Simulation summary

At the r2SCAN+rVV10 level, H2O adsorbed on a full inhibitor layer of butanethiol (bound by BuSH → C4H9S* + ½ H2; 6.1 per nm²) on clean W(110) (1.48 nm² supercell) (remark: this method missed its lab check on layers' densities and losses; includes a rearrangement of the surface) shows a molecular adsorption energy (negative if bound) of -0.06 eV.

According to optB88-vdW//r2SCAN+rVV10, methoxo(methyl)bis(methylcyclopentadienyl)hafnium adsorbed on SiO$_{2}$(101) (α-cristobalite, NH$_{2}$ coverage 4.9 nm⁻²) (1.63 nm² supercell) (remark: not checked against measurements; the slab has a lower form; the surface is metastable, as it has a lower form) has a molecular adsorption energy (negative if bound) of -1.15 eV.

At the rev-vdW-DF2//r2SCAN+rVV10 level, bis(cyclopentadienyl)dimethylhafnium adsorbed on a full inhibitor layer of acetylacetone (enol) (bound by Hacac → C5H7O2* + ½ H2; 2.7 per nm²) on clean Cu(111) (1.48 nm² supercell) (remark: not checked against measurements) shows a molecular adsorption energy (negative if bound) of -0.59 eV.

At the r2SCAN+rVV10 level, HfCl4 adsorbed on a full inhibitor layer of octylphosphonic acid (bound by OctPO3H2 → PC8H18O3* + ½ H2; 5.7 per nm²) on clean Ru(0001) (1.57 nm² supercell) (remark: not checked against measurements; includes a rearrangement of the surface) shows a molecular adsorption energy (negative if bound) of -0.42 eV.